| crystal | symmetry | functional | plasma frequency [eV] | rms Fermi velocity [×10⁵ m/s] | resistivity times mean free path [×10⁻¹⁶ Ω m²] | lowest plasma frequency [eV] | highest plasma frequency [eV] | resistivity times mean free path along best axis [×10⁻¹⁶ Ω m²] |
|---|---|---|---|---|---|---|---|---|
| Ge1 Mg2 Sc1 | No. 123 | r²SCAN | 4.82 | 7.04 | 15.5 | 4.32 | 5.05 | 14.6 |